Calculated properties

With RPBE//r2SCAN+rVV10, we obtain for the reaction PH3(g) + Cl* → PH2* + HCl(g) (exchange with a surface group; the two bonds swap partners) at a surface Ge atom on Cl-terminated Ge(001)-(2×1) (2.56 nm² cell) (remark: not checked against measurements) an energy of adsorption before reaction, with negative values for bound states of 0.44 eV, a reaction energy with both reactants and products at infinite separation of 0.23 eV, a reaction energy ΔE, separated reactants → adsorbed products (before desorption) of 0.91 eV and an energy required to desorb the gaseous product of -0.67 eV.

With ωB97M-V//r2SCAN+rVV10 with a CCSD(T) cluster correction, we obtain for the reaction O-SbCl2* + H → O-SbCl* + HCl (ligand's removal by a hydrogen atom; following O-H* + SbCl3 → O-SbCl2* + HCl; the grafted Sb is bonded to one O of the surface) on α-cristobalite SiO2(101) terminated by 4.9 non-geminal single silanol groups per nm² (1.63 nm² cell) (remark: not checked against measurements) an energy of adsorption before reaction, with negative values for bound states of 0.01 eV, a reaction energy with both reactants and products at infinite separation of -0.75 eV, a reaction energy ΔE, separated reactants → adsorbed products (before desorption) of -1.11 eV and an energy required to desorb the gaseous product of 0.36 eV.

With rev-vdW-DF2//r2SCAN+rVV10, we obtain for the reaction O-H* + Ge2H6 → O-GeH3* + GeH4 (first ligand exchange; GeH3 = germyl) on hydroxylated Al2O3(0001) of the α phase, with 15.3 bridging OH groups per nm² (1.37 nm² cell) (remark: not checked against measurements) an energy change on reactant adsorption (adsorbed minus separated) of -0.36 eV, an E_rxn (non-interacting reactants to non-interacting products) of 0.24 eV, a net energy change from isolated reactants to isolated products at the most favorable site examined of 0.00 eV, a ΔE (separated reactants → adsorbed products, before desorption) of -0.04 eV and a ΔE_des (gaseous product) of 0.28 eV.

With rev-vdW-DF2//r2SCAN+rVV10, we obtain for the reaction GeH3C4H9(g) → GeH2C4H9* + H* (dissociative adsorption) at neighbouring atoms of two dimers in one row (bare Si and bare Si) on pristine Si(001)(2×1) (2.36 nm² cell) (remark: not checked against measurements) an energy change on reactant adsorption (adsorbed minus separated) of -0.78 eV.

Calculations on the reaction N-H* + Mn(iPr-amd)2 → N-Mn(iPr-amd)* + HiPr-amd (first ligand exchange; iPr-amd = N,N'-diisopropylacetamidinato) on β-Si3N4(0001), surface coverage 6.0 NH2 nm⁻² and 6.0 NH nm⁻² (1.50 nm² cell) with HSE06-D3(BJ)//r2SCAN+rVV10 (remark: not checked against measurements) yield an energy of adsorption before reaction, with negative values for bound states of -1.16 eV, a reaction energy with both reactants and products at infinite separation of 0.11 eV, a reaction energy for the lowest-energy site found, between separated reactants and separated products of -0.27 eV, a reaction energy ΔE, separated reactants → adsorbed products (before desorption) of -0.83 eV and an energy required to desorb the gaseous product of 0.94 eV.

With RPBE//r2SCAN+rVV10, we obtain for the reaction Ga(C2H5)3(g) → Ga(C2H5)2* + C2H5* (dissociative adsorption; Ga(C2H5)2 goes to the As atom and C2H5 to the Ga atom) at two top atoms that face each other across a trough (bare Ga and bare As) on clean GaAs(110) (1.35 nm² cell) (remark: not checked against measurements) an energy of adsorption before reaction, with negative values for bound states of 0.35 eV and a reaction energy with the separated reactants as the zero of energy, to the product of 0.19 eV.